## amorphous phase of InGaZnO4 (3 K/ps quench), Ga atom (bonded to 4 O; 2.66 Å from the defect) at an O vacancy holding two H (charge 0; as two H on metals; the missing O was bonded to 2 In and 1 Zn; nearest metals In at 2.0 Å, In at 2.1 Å, Zn at 2.2 Å, Ga at 2.9 Å and Zn at 3.3 Å)
DFT (r2SCAN) results
remark: not checked against measurements; a learned potential made the glass; with the core hole its sign may differ
Ga 1s binding energy shift in the initial-state approximation, relative to the Ga mean in the pristine film: 0.02 eV
initial-state chemical shift of the Ga 1s XPS binding energy from the same atom's defect-free value: -0.43 eV

## In-Ga-Zn oxide (amorphous, 1:3:2 metal atomic ratio), Ga atom (bonded to 4 O; 3.93 Å from the defect) at an O vacancy holding two H (charge +2; as one H on metal and a hydroxyl; the missing O was bonded to 2 Ga and 1 Zn; nearest metals Ga at 1.7 Å, Zn at 1.9 Å, Ga at 2.5 Å, Ga at 3.1 Å and In at 3.5 Å)
DFT (r2SCAN) results
remark: not checked against measurements; a learned potential made the glass; without the cell's charged background, about 0.2 eV higher per unit of positive charge; with the core hole its sign may differ
Ga 1s binding energy shift in the initial-state approximation, relative to the Ga mean in the pristine film: -0.02 eV
initial-state chemical shift of the Ga 1s XPS binding energy from the same atom's defect-free value: -0.12 eV

## a-Ga-Zn-O (cation ratio Ga:Zn = 1:5), Ga atom (bonded to 4 O; 3.97 Å from the defect) at an O vacancy holding one H (charge -1; as H on metal; the missing O was bonded to 4 Zn; nearest metals Zn at 1.8 Å, Zn at 1.8 Å, Zn at 2.2 Å, Zn at 2.7 Å and Zn at 3.3 Å)
DFT (r2SCAN) results
remark: not checked against measurements; a learned potential made the glass; metals trap two of the electrons, and in HSE06 such forms are almost never as stable as charge +1; without the cell's charged background, about 0.2 eV higher per unit of positive charge; with the core hole its sign may differ
Ga 1s binding energy shift in the initial-state approximation, relative to the Ga mean in the pristine film: 0.08 eV
initial-state chemical shift of the Ga 1s XPS binding energy from the same atom's defect-free value: 0.07 eV

## amorphous-phase Ga2O3, Ga atom (bonded to 4 O; 3.47 Å from the defect) at an O vacancy (charge +2; the missing O was bonded to 2 Ga; nearest metals Ga at 2.4 Å, Ga at 2.7 Å, Ga at 3.0 Å, Ga at 3.3 Å and Ga at 3.5 Å)
DFT (r2SCAN) results
remark: not checked against measurements; a learned potential made the glass; without the cell's charged background, about 0.2 eV higher per unit of positive charge; with the core hole its sign may differ
Ga 1s binding energy shift in the initial-state approximation, relative to the Ga mean in the pristine film: -0.26 eV
initial-state chemical shift of the Ga 1s XPS binding energy from the same atom's defect-free value: 0.10 eV

## amorphous In-Ga-Zn oxide (In:Ga:Zn = 2:1:2), Ga atom (bonded to 4 O; to 5 O without the defect; 2.14 Å from the defect) at an O vacancy holding one H (charge +1; as H on metal; the missing O was bonded to 1 In and 2 Ga; nearest metals Ga at 2.1 Å, Ga at 2.4 Å, In at 2.7 Å, Zn at 3.2 Å and Zn at 3.2 Å)
DFT (r2SCAN) results
remark: not checked against measurements; a learned potential made the glass; without the cell's charged background, about 0.2 eV higher per unit of positive charge; with the core hole its sign may differ
Ga 1s binding energy shift in the initial-state approximation, relative to the Ga mean in the pristine film: 0.10 eV
initial-state chemical shift of the Ga 1s XPS binding energy from the same atom's defect-free value: 0.47 eV